Computed values

DFT-PBEsol run on monoclinic Mo2TaVC2 (molybdenum tantalum vanadium carbide) (space group Cm), using the Ti2TaVC2 cell parameters finished: calculated band gap = 0.00 eV
DFT-HSE06 run on hexagonal Nb-Ag compound Nb4Ag3 (space group P6/mmm) finished: calculated band gap = 0.00 eV
DFT-r2SCAN run on Pb5SSeTe3 (space group R3m) (remark: doubtful) finished: hole mass (harmonic mean over directions) = 0.138 m_e
DFT-HSE06 run on Os2N (space group P63/mmc) finished: volume = 11.1 Å³/atom